formula  space group  case  theory  remark  result  lab value
quartz (SiO$_{2}$)  P3$_{2}$21, No. 154  cadmium at the silicon position, 1 in 18  B1WC  -  theoretical maximum gap around the Fermi energy 5.163 eV; theoretical electronic gap between occupied and empty levels 1.143 eV; total magnetic moment per cell 2 μ_B; maximum spin magnetic moment on a single atom 0.452 μ_B  undoped SiO2 (quartz, P3121): band gap 9.0 eV (approximate)
tetragonal ordered Sr$_{0.75}$Ca$_{0.25}$Ag  P4/mmm, No. 123  -  HSE06  -  electronic DOS in a window of about ±0.4 eV centered on the Fermi energy 0.633 states/eV per atom  -
Sc4Zn6SiGe  Fmm2  -  PBEsol  doubtful: the cell and its end members may not have kept one structure  Sc$_{2}$Zn$_{3}$Si–Sc$_{2}$Zn$_{3}$Ge mixing energy (Fmmm endmembers as reference) 0.015 meV/atom  -
M-type GdTaO4  C2/c  Na substituting for Ta, 1 in 4  PBEsol  -  ΔE$_{sub}$ 12.5 eV  -
Cd4Hg2S5Te  C222  neutral S-on-Hg antisite, 24-atom cell, from the pure elements  PET-OMat-S+D3(BJ) (machine-learned potential)  -  formation enthalpy 1.8 eV  -
tetragonal Al2 Lu1 Ru4 Sc5  I4/mmm, No. 139  -  PBEsol  -  formation energy per atom -0.5 eV atom⁻¹  -
trigonal Sb1 Se2  P$\bar{3}$m1, No. 164  isolated sheet, 3 layers  rVV10  -  WF 5.6 eV  -
tetragonal Co2 Ge1 Ru1 Si2  P4mm, No. 99  -  PBEsol  -  cell length a 2.865 Å; lattice constant c 8.456 Å; mass density 8.319 g cm⁻³; average nearest-neighbor distance 2.435 Å; average bond length from Ge to its 14 closest atoms 2.699 Å  -
hexagonal Au2 Bi1 Sn1  P$\bar{6}$m2, No. 187  -  r²SCAN  -  electronic DOS in a window of about ±0.4 eV centered on the Fermi energy 0.404 states/eV per atom  -
orthorhombic Co1 In1 Pt6  Pmmm, No. 47  palladium at the cobalt position, 1 in 4  r²SCAN  -  electronic DOS in a window of about ±0.4 eV centered on the Fermi energy 0.830 states/eV per atom; spin polarisation near the Fermi level -0.31 %; total magnetic moment per cell 3.079 μ_B; maximum spin magnetic moment on a single atom 2.380 μ_B  -
CrB-type NiB  -  carbon at the boron position, 12.5% C  MS1  -  electronic DOS in a window of about ±0.4 eV centered on the Fermi energy 0.314 states/eV per atom  -
La2CoCuO6  R-3  (11-20) surface, 8.2 Å film  r²SCAN  doubtful  CBM depth below vacuum 5.2 eV  -